DFT-r2SCAN predicts that Mg₅ZnS₄Te₂ (P3m1) has a formation energy of -1.27 eV/atom. DFT-r2SCAN predicts that NaSr₂Ca₂B₃N₆ (Fmmm) has a formation energy of -1.27 eV/atom. DFT-HSE06 predicts that V₂Ta₃Si₄ (P2₁/c) (remark: doubtful: it includes the strain energy of another functional's geometry) has a formation energy of -0.63 eV/atom. DFT-r2SCAN predicts that MgZn₅S₃Te₃ (P3m1) has a formation energy of -0.75 eV/atom. DFT-r2SCAN predicts that IrRhGe₄ (P4/mmm) has a formation energy of -0.26 eV/atom. DFT-PBEsol gives Y₄AlP₅ (I4/m) a formation energy of -1.31 eV/atom. MACE-MPA-0 (machine-learned potential) gives Co2NiRuAl4 (Pmm2) a formation energy of -0.65 eV/atom. DFT-PBEsol gives Ba₄YSbO₈ (Cmmm) a formation energy of -2.79 eV/atom. PET-OMat-S (machine-learned potential) predicts that SrB6 (Pm-3m) has a formation energy of -0.44 eV/atom. When it is measured, the formation enthalpy is -50.4 kcal/mol (298 K). PET-OMat-S (machine-learned potential) predicts that Zn₁₀SeSTe₈ (C222) has a formation energy of -0.51 eV/atom. DFT-PBEsol predicts that ScBiS₂ (C2/c) has a formation energy of -1.29 eV/atom. GAM gives NbZr₂C₂ (Immm) a formation energy of -0.18 eV/atom.